RuCoPdNi in No. 47 by r2SCAN => net moment 1.36 μB/atom